We ran r²SCAN+D4 on Ba4As2HBr in R-3m, no. 166 ((0001)-plane biaxial strain: +3%, cell clamped out of plane) and found that its strain energy is 14.08 meV per atom and its direction-averaged in-plane stress σ_ip (positive for tension) is 1.968 GPa.

When Ge2Sn3 in R3m, no. 160 ((0001)-plane biaxial strain: +4.5%, cell clamped out of plane) is calculated with DFT-PBEsol, the strain energy is 40.73 meV per atom and the direction-averaged in-plane stress σ_ip (positive for tension) is 4.361 GPa.

We ran SCAN+rVV10 on Th2NAsO in P3m1 (+1% biaxial strain in the (0001) plane) and found that its strain energy is 2.888 meV per atom and its direction-averaged in-plane stress σ_ip (positive for tension) is 2.413 GPa.

We ran rVV10 on TlCdFBr2 in P2_1/m, no. 11 ((001)-plane biaxial strain: +1%, cell clamped out of plane) and found that its strain energy is 0.927 meV per atom and its direction-averaged in-plane stress σ_ip (positive for tension) is 0.532 GPa.

When SrCa4O5 in C2/m, no. 12 (ε_biax = -1.6% in the (001) plane) is calculated with rigid-ion Morse (force field), the strain energy is 4.872 meV per atom and the direction-averaged in-plane stress σ_ip (positive for tension) is -3.527 GPa.

When Ta2Co in I4/mcm, no. 140 (ε_biax = -1% in the (001) plane) is calculated with EAM (force field), the strain energy is 2.376 meV per atom and the direction-averaged in-plane stress σ_ip (positive for tension) is -2.433 GPa.

When Na2Pd3O4 in Immm, no. 71 (-1% axial strain in the [001] direction) is calculated with BLYP, the strain energy is 0.397 meV per atom and the uniaxial stress (+ tensile, − compressive) is -0.976 GPa.

When 9R-barium metasilicate (ε_biax = +2.4% in the (11-20) plane) is calculated with DFT-r2SCAN, the strain energy is 14.20 meV per atom and the direction-averaged in-plane stress σ_ip (positive for tension) is 7.645 GPa.

We ran DFT (LDA) on MgZnO2 in P3m1, no. 156 (ε_biax = +1% in the (0001) plane) and found that its strain energy is 1.122 meV per atom and its direction-averaged in-plane stress σ_ip (positive for tension) is 1.544 GPa.

We ran SevenNet-l3i5 (machine-learned potential) on PbN3Cl in P2_1/m, no. 11 (+2.4% axial strain in the [001] direction) (remark: doubtful: it relaxed to a cell whose proportions differ from the given one's by over 8%) and found that its strain energy is 0.668 meV per atom and its uniaxial stress (+ tensile, − compressive) is 0.473 GPa.

We ran vdW-DF3-opt1 on 1T-HfSe2 in P-3m1 (-1.6% uniaxial strain along [1-100]) and found that its strain energy is 2.308 meV per atom and its uniaxial stress (+ tensile, − compressive) is -1.878 GPa.

When In4NAs3 in R3m, no. 160 (ε_biax = -0.8% in the (0001) plane) is calculated with PET-OMat-S (machine-learned potential), the strain energy is 1.187 meV per atom and the direction-averaged in-plane stress σ_ip (positive for tension) is -0.887 GPa.

When Si4GeSn3 in Pmm2 (+1.6% biaxial strain in the (010) plane, other dimensions held) is calculated with GFN1-xTB (tight binding), the strain energy is 6.732 meV per atom and the direction-averaged in-plane stress σ_ip (positive for tension) is 2.515 GPa.

We ran SevenNet-0 (machine-learned potential) on HfMoGe in Pnma, no. 62 (ε_biax = -1% in the (010) plane) and found that its strain energy is 0.933 meV per atom and its direction-averaged in-plane stress σ_ip (positive for tension) is -0.753 GPa.

When ScInAl2N4 in R3m (+1.5% biaxial strain in the (0001) plane) is calculated with DFT-r2SCAN, the strain energy is 7.433 meV per atom and the direction-averaged in-plane stress σ_ip (positive for tension) is 7.930 GPa.

We ran DFT-PBEsol on magnesium boron nitride in P6_3/mmc, no. 194 (ε_biax = -0.5% in the (11-20) plane) and found that its strain energy is 0.388 meV per atom and its direction-averaged in-plane stress σ_ip (positive for tension) is -0.918 GPa.